At the GGA-PBEsol level, MgS (#216) shows a Γ-point frequency of the computational cell's topmost phonon branch of 340.9 cm^-1.
At the GGA-PBE level, B3 BeS (uniaxial strain ε = +3% along [111]) (remark: without LO-TO splitting) shows an ω_max(Γ) of 554 cm^-1.
At the PBE0@PBE level, zinc-blende GaP (F-43m) (-2.4% biaxial strain in the (001) plane) shows a theoretical electronic band gap of 2.63 eV. When unstrained GaP (zincblende, F-43m) is measured, the band gap is 2.25 eV (indirect).
At the GGA-PBEsol level, TiNbN2 (#187) shows a density of 6.939 g cm⁻³, a mean nearest-neighbour (NN) spacing of 2.165 Å, a cell parameter a of 2.907 Å, a lattice parameter c of 5.520 Å and an average nearest-neighbor distance at the 6-coordinate Nb site of 2.189 Å.